Ir2Sn3 (#164), (01-12) facet by DFT-r2SCAN → work function Φ 4.67 eV
CuBe (P213) by DFT-r2SCAN → ΔH_f -0.03 eV/atom
GaGe2 (I41/amd), (103) surface by DFT-r2SCAN → work function Φ 4.21 eV
stibnite Sb2S3 (Pnma), carriers: electrons by DFT-HSE06 → HSE06 minimum same-k energy spacing from the lowest conduction band to the next near the conduction band minimum (up to 5 eV) 0.00 eV